AlN (aluminum nitride), nearest-neighbor Ca_Al–Ga_Al pair, charge 0, spin 1/2, about C1 symmetry, nucleus: N with 2 Al at 1.90 to 1.93 Å, 1 Ga at 1.95 Å and 1 Ca at 2.22 Å, with the most spin; DD-PBE0 on HSE06 geometries; ¹⁴N isotropic hyperfine coupling constant: 24.5 MHz; ¹⁴N anisotropic hyperfine constant b (A∥ = a + 2b): 36.0 MHz; CQ(¹⁴N): 4.77 MHz; Voronoi atomic spin population ρ: 0.756 electrons